First-principles data

At the RPBE level, the a fault with a vector of about [0.58 -0.66 0.5], which began as the Rh-rich antiphase boundary on (2 1 0) with displacement vector 1/2[1 -1 1] in CsCl-type RhAl (remark: not checked against measurements; it slid to another displacement vector as it relaxed) shows an antiphase boundary (APB) energy in equilibrium with elemental Al of 2.403 J/m^2.
At the r2SCAN level, the Al-rich antiphase boundary on (1 0 1) with displacement vector 1/2[1 -1 0] in L12 Al3Li (remark: not checked against measurements) shows an antiphase boundary (APB) energy in equilibrium with elemental Al of 0.151 J/m^2.